## rearranged F-containing amorphous Al2O3 after replacement of 3.6 O/nm² with 2 F each, 1.11 nm² cell
r2SCAN+rVV10 results
remark: a rebuilt layer, which a real surface needn't reach; one patch of a glass that a learned potential made
initial mean bond distance to back-bonded O neighbours, intact bonds, for surface Al that takes up 1 added F: 1.801 Å
final mean length of surviving Al–O back bonds at surface Al coordinated by 1 added F: 1.763 Å